Calculated properties

[optPBE-vdW] Hf2Rh2GaAl (P-6m2): DOS near EF (about ±0.2 eV) = 0.714 states/eV per atom
[TASK] KSrHgSb (P-43m): hole effective mass mh* harmonically averaged over directions = 0.412 m_0
[r2SCAN] Na2InH5 (P4/mmm): electron effective mass m* = 0.39 m_0
[PBEsol] Pt3Te2 (Cmcm): DOS near EF (about ±0.2 eV) = 0.575 states/eV per atom
[MS2] YScInN3 (Imm2), -1.5% uniaxial strain parallel to [001]: volume = 12.8 Å³/atom
[r2SCAN] Cu2SiSe3 (Cc): volume = 20.7 Å³/atom
[HSE06] Pt7Ni (Fm-3m), -2% uniaxial strain parallel to [111]: calculated Eg = 0.00 eV
[PBEsol+DMFT] V2Zr2Se7Te (Pm), on the lattice of Hf2Zr2Se7Te: largest screened d-shell local moment in the paramagnetic phase = 1.487 μB, largest equal-time local magnetic moment of any d shell = 2.142 μB, mass enhancement m*/m = 2.382
[HSE06+D3] Bi3SbSeTe5 (R3m), under an applied pressure of 2 GPa: ΔV/V0 = -5.545 %
[SCAN] B20 PtAl: DOS near EF (about ±0.2 eV) = 0.173 states/eV per atom
[HSE06] Pt4Au3 (R3): calculated Eg = 0.00 eV
[SOGGA] Cs2Hg2Br2I3Cl (Pm), +0.8% uniaxial strain parallel to [001] (remark: doubtful): hole effective mass mh* harmonically averaged over directions = 2.132 m_0
[SevenNet-0 (machine-learned potential)] IrAu5 (Cmmm): bulk modulus = 156 GPa
[SevenNet-0 (machine-learned potential)] TiVIr6 (P-6m2), under an applied pressure of 10 GPa: volume = 13.9 Å³/atom
[HSE06+D3] SnGeO3 (P21/m): volume = 14.9 Å³/atom
[SevenNet-0 (machine-learned potential)] Zr4Co3NiSi4 (I-42m): volume = 16.5 Å³/atom